First-principles data

We ran hybrid DFT (HSE06) on a fluorine–strontium defect pair (F(O)–Sr(Hf)) in polar orthorhombic HfO2 (Pca21, no. 29) (charge 0, spin 1/2, on the O site with 3 Hf at a mean 2.10 Å, about C1 symmetry, nucleus: Hf with 7 O at 2.03 to 2.27 Å, 3.99 Å from the atom with the most spin) (remark: this charge is never the stable one; the electron may be partly the host's own; the isotropic part lacks core polarization) and found that its smallest-magnitude principal value of the ¹⁷⁷Hf hyperfine tensor is 13.1 MHz, its principal component of A(¹⁷⁷Hf) with the second-largest magnitude is 13.3 MHz and its ¹⁷⁷Hf principal hyperfine coupling constant (largest in magnitude) is 27.6 MHz.
We ran hybrid DFT (HSE06) on N on O's site next to N on O's site in HfZrO4 (Pc) (polar orthorhombic phase, Hf and Zr in alternate (001) planes, charge +1, spin 1/2, on the O site with 1 Hf and 2 Zr at a mean 2.11 Å and the O site with 1 Hf and 2 Zr at a mean 2.11 Å, about C1 symmetry, nucleus: Hf with 6 O at 2.05 to 2.23 Å and 2 N at 2.16 to 2.90 Å, 2.16 Å from the atom with the most spin) (remark: the isotropic part lacks core polarization) and found that its smallest-magnitude principal value of the ¹⁷⁷Hf hyperfine tensor is -3.83 MHz, its principal component of A(¹⁷⁷Hf) with the second-largest magnitude is -5.88 MHz and its ¹⁷⁷Hf principal hyperfine coupling constant (largest in magnitude) is -6.15 MHz.